DFT results

With ωB97X-D3(BJ), we obtain for gaseous SbMe2(NEtMe)⁺ (doublet, cation of: (ethylmethylamido)dimethylantimony) a zero point energy (ZPE) of 5.002 eV. With HSE06 on r2SCAN geometries, we obtain for an O atom (neighbours Ga at 2.01 Å (which has 5 O), In at 2.16 Å (5 O), In at 2.24 Å (4 O), In at 2.34 Å (6 O); 2.62 Å from the defect) at an O vacancy (charge +2; the missing O was bonded to 2 In and 1 Ga; nearest metals In at 2.3 Å, In at 2.4 Å, Ga at 3.3 Å, In at 3.4 Å and In at 3.6 Å) in non-crystalline In-Ga oxide of metal composition In:Ga = 1:1 (remark: such values missed their lab check; a learned potential made the glass; the sign means little, as η is near 1) a ¹⁷O QCC (C_Q) of -3.03 MHz and an EFG tensor asymmetry of 0.90.